hydroxylated α-cristobalite SiO2(101) with 4.9 single silanols per nm², reaction Zr-O-H* + HfCl4 → Zr-O-HfCl3* + HCl (next cycle's ligand exchange; following O-H* + ZrCl4 → O-ZrCl3* + HCl and then O-ZrCl3* + H2O → O-ZrCl2(OH)* + HCl and then O-ZrCl2(OH)* + H2O → O-ZrCl(OH)2* + HCl and then O-ZrCl(OH)2* + H2O → O-Zr(OH)3* + HCl; the grafted Zr is bonded to one O and one OH of the surface), 1.63 nm² slab cell / r2SCAN+rVV10 / length of the new Hf-O bond in the product 2.11 Å